Computed values

Compound, Symmetry, System, Method, Remark, Highest phonon wavenumber at q = 0 (without LO–TO splitting) [cm-1]
tetragonal TiCo₅As, P4/mmm, -, PET-OMat-S (machine-learned potential), without LO-TO splitting, 284
hexagonal Pd₂Ge₃, P6₃/mmc, -, HSE06, without LO-TO splitting, 223
cubic FeCo₂Pb, Fm3̄m, -, SevenNet-0 (machine-learned potential), without LO-TO splitting, 155
2H-LiTaS₂, P6₃/mmc, -, r2SCAN, without LO-TO splitting, 470
tetragonal TaPd₂Ni, I4/mmm, -, LDA, without LO-TO splitting, 252
Mg3Pd4Pb2, P-3m1, -, MACE-MPA-0 (machine-learned potential), without LO-TO splitting, 238
cubic CaPb₃, Pm3̄m, -2% biaxial strain in the (001) plane, PET-OMat-S (machine-learned potential), without LO-TO splitting, 147
rhombohedral TiV₂CrN₄, R3m, -, PET-OMat-S (machine-learned potential), without LO-TO splitting, 591